DFT results

| Compound | Symmetry | System | Theory | Remark | Result |
|---|---|---|---|---|---|
| Co5Mo2NiTi2 | P4/mmm | - | GGA-PBE | - | ρ 8.294 g cm⁻³; average nearest-neighbor distance ⟨dNN⟩ 2.531 Å; a-axis lattice constant 3.004 Å; unit-cell edge length c 14.22 Å; mean distance between the molybdenum site and the 9 closest atoms 2.588 Å |
| CGeSnTa | P3m1 | - | rev-vdW-DF2 | - | ρ 8.356 g cm⁻³; average nearest-neighbor distance ⟨dNN⟩ 2.284 Å; a-axis lattice constant 3.282 Å; unit-cell edge length c 16.38 Å; mean distance between the Ta site and its first-shell neighbors 2.441 Å |
| C2N2Nb3Ta | Pmm2 | -2.25% biaxial strain parallel to (100) | TPSS | doubtful: the k-mesh, or the interpolation on it, may be too coarse | electronic DOS in a window of about ±0.2 eV centered on the Fermi energy 0.432 states/eV per atom |
| Ba3Te7Zr2 | I4/mmm | - | PET-MAD-S 1.6 (machine-learned potential) | - | atomic volume 38 Å3/atom |